formula; symmetry; method; real part of the relative permittivity at 633 nm; imaginary permittivity ε″ at 633 nm
hexagonal NbCoRu; #194; r2SCAN meta-GGA; 14; 40
SrLaAg2; Fm-3m; r2SCAN meta-GGA; -0.24; 11
monoclinic Sc₂Ni₂Ge; #15; r2SCAN meta-GGA; -0.96; 17
tetragonal Ba₂Au₄InGe₃; #115; r2SCAN meta-GGA; -3.1; 14
cubic RhIrZnSi; #216; r2SCAN meta-GGA; 3.5; 16
tetragonal MgNi₅Al₄; #123; r2SCAN meta-GGA; -1.2; 8.1
cubic Cs₃Sn₄Br₁₂; #229; r²SCAN+rVV10; 5.6; 0.24
tetragonal BaIrIn₃; #107; r2SCAN meta-GGA; -6.8; 11
hexagonal Hf₆Sn₂B; #189; r2SCAN meta-GGA; 2.1; 24
orthorhombic LaAg₃; #59; r2SCAN meta-GGA; -7.9; 11
orthorhombic ordered Ni₃As₀.₅P₀.₅; #38; r2SCAN meta-GGA; -2.4; 16
trigonal NaTlAu₂Te₂; #164; r²SCAN+rVV10; 12; 5.6